HfTi₂S₆ (P3̄1m)
functional: B1WC
calculated Eg (direct): 1.632 eV

Ru₂Al₃ (I4/mmm), -4.5% biaxial strain in the (110) plane
functional: r²SCAN
a-axis length: 3.052 Å
unit-cell parameter c: 13.62 Å
theoretical density: 7.427 g/cc
mean distance to the closest neighbouring atom: 2.437 Å
shortest Ru–neighbor distance in the first coordination shell: 2.412 Å
longest Ru–neighbour distance in the first coordination sphere: 3.052 Å